Computed values

Compound  Symmetry  Case  Functional  Remark  Result
Nb₇C₂N₅  #71  (010) biaxial strain, ε = +1%  r²SCAN  -  electronic DOS in a window of about ±0.4 eV centered on the Fermi energy 0.413 states/eV per atom; energy relative to the unstrained structure 4.035 meV atom⁻¹; average of the two in-plane principal stresses (tension taken as positive) 5.962 GPa
MoIr2Co  Cmcm  -  MACE-MPA-0 (machine-learned potential)  without LO-TO splitting  highest-frequency Γ mode without LO–TO splitting 221 cm^-1
Fe₂PdCo₂  #12  -  EAM (force field)  -  cell volume per atom 11.9 A^3/atom
Pd₂Fe₇  #164  -  LDA  -  cell volume per atom 11.8 A^3/atom
Pt₃RhIrLa  #74  -  r²SCAN  -  E_f -0.67 eV atom⁻¹
Au₃Ag₅  #38  -  BEEF-vdW  -  electronic DOS in a window of about ±0.2 eV centered on the Fermi energy 0.288 states/eV per atom
C₁₂H₃₆Br₂P₄Tc  #121  -  r2SCAN+rVV10  -  net magnetization 0.02 Bohr magnetons per atom
AuTlSe  #63  -  HSE06  -  calculated density 8.711 g/cm3; nearest-neighbor distance averaged over all atoms 2.684 angstrom; unit-cell parameter a 6.658 angstrom; b-axis lattice constant 7.781 angstrom; c 7.069 angstrom; ⟨dNN⟩ (Tl site, 13-fold coordination) 3.722 angstrom
MgPb₄Se₂Te₃  #107  -  PBEsol  -  bulk modulus 46 GPa
VTe₂  #187  ferromagnetic  rev-vdW-DF2  -  net magnetization 0.30 Bohr magnetons per atom
Bi₂Si₃O₉  #176  [1-100] axis strained uniaxially by -2.4%  r²SCAN  -  c 9.619 angstrom; calculated density 5.641 g/cm3; nearest-neighbor distance averaged over all atoms 1.694 angstrom; shortest Si–neighbor distance in the first coordination shell 1.611 angstrom; d_max from Si to its first coordination shell 1.651 angstrom; mean transverse normal strain 0.604 %
USbBi  #129  (001) biaxial strain, ε = +2.4%  PBEsol  -  net magnetization 0.00 Bohr magnetons per atom